{"compound": "TaMoN2", "space_group": "P63/mmc", "method": "DFT-r2SCAN", "magnetic moment [μB per atom]": 0.0}
{"compound": "PaCI", "space_group": "C2/m", "method": "r2SCAN+rVV10", "formation energy per atom [eV per atom]": -0.9}
{"compound": "Fe3Li2SbO8", "space_group": "Cc", "method": "r2SCAN+U", "remark": "the magnetic order is undecided", "magnetic moment [μB per atom]": 0.4}
{"compound": "Sc2Co3Al", "space_group": "P63/mmc", "method": "DFT-r2SCAN", "formation energy per atom [eV per atom]": -0.4}
{"compound": "Pb2TeO6", "space_group": "P312", "method": "DFT-r2SCAN", "cell volume per atom [Å³ per atom]": 15}
{"compound": "Al2BeS4", "space_group": "I-4", "method": "DFT-HSE06", "calculated minimum vertical gap between the valence and conduction bands [eV]": 3.92}
{"compound": "ilmenite-type manganese metastannate", "method": "r2SCAN+rVV10", "formation energy per atom [eV per atom]": -1.9}
{"compound": "K6BiH2Br", "space_group": "Pmn21", "method": "DFT-r2SCAN", "optical dielectric constant calculated with r2SCAN": 4.25}
{"compound": "Bi2PbO4", "space_group": "C2/m", "method": "r2SCAN+rVV10", "formation energy per atom [eV per atom]": -1.3}
{"compound": "ThCsI2Cl3", "space_group": "Imma", "method": "DFT-HSE06", "calculated minimum vertical gap between the valence and conduction bands [eV]": 4.19}
{"compound": "Zr3O", "space_group": "R-3c", "method": "DFT-r2SCAN", "modulus of rigidity (G) [GPa]": 64, "Young's modulus (Y) [GPa]": 166}
{"compound": "Lu3Hf4Nb3O20", "space_group": "C2/c", "method": "r2SCANh", "cell volume per atom [Å³ per atom]": 11}
{"compound": "CrSeF", "space_group": "I4_1md", "method": "DFT-PBE", "magnetic moment [μB per atom]": 1.0}
{"compound": "Ni2CuTeO6", "space_group": "P-1", "method": "DFT-r2SCAN", "largest local moment [μB]": 1.63, "volume magnetization μ0M [T]": 0.00, "E(lowest non-FM order) − E(FM) [meV per magnetic atom]": -29}
{"compound": "CsSbCl6", "space_group": "R-3", "method": "DFT-PBE", "magnetic moment [μB per atom]": 0.0}
{"compound": "La3K3Te2S4", "space_group": "R-3m", "method": "r2SCAN+rVV10", "mass density [g/cm³]": 4.01, "signed distance to the hull of all other phases (positive above) [meV atom⁻¹]": 34, "cohesive energy per atom [eV per atom]": 4.75}
{"compound": "EuLiF3", "space_group": "R-3c", "method": "r2SCAN+rVV10", "largest local moment [μB]": 6.78, "volume magnetization μ0M [T]": 1.46, "E(lowest non-FM order) − E(FM) [meV per magnetic atom]": 4}
{"compound": "Cu2YAs2", "space_group": "P4/nmm", "method": "DFT-r2SCAN", "calculated band gap Eg [eV]": 0.0}
{"compound": "potassium cyanide", "space_group": "Cmc2_1", "method": "DFT-r2SCAN", "magnetic moment [μB per atom]": 0.0}
{"compound": "MoHg3O6", "space_group": "P-1", "method": "r2SCAN+rVV10", "magnetic moment [μB per atom]": 0.0}
{"compound": "Fe2RbSe2S", "space_group": "Cmcm", "method": "r2SCAN+rVV10", "formation energy per atom [eV per atom]": -0.8}
{"compound": "OsGd2O7", "space_group": "Cmcm", "method": "a learned potential, on a structure that the potential relaxed and DFT didn't", "MLIP-relaxed volume (no DFT relaxation) [Å³ per atom]": 14.79, "MLIP formation energy (MLIP-relaxed structure, no DFT relaxation) [eV per atom]": -2.331, "MLIP energy above competing phases (MLIP-relaxed structure, no DFT relaxation) [meV atom⁻¹]": 43}
{"compound": "antiperovskite AgMn3N", "method": "DFT-r2SCAN", "formation energy per atom [eV per atom]": -0.3}
{"compound": "LiCuTiBr6", "space_group": "P1", "method": "r2SCAN+rVV10", "cell volume per atom [Å³ per atom]": 25}